Calculated properties

## CuAlCl4 (space group P-42c)
r²SCAN results
electron mass (in the ab plane): 0.44 m_e
electron mass (along c): 0.40 m_e

## Cu3PdCl8 (space group C2/m)
r2SCAN+rVV10 results
electron mass (along b): 6.8 m_e
electron mass (along c): 32 m_e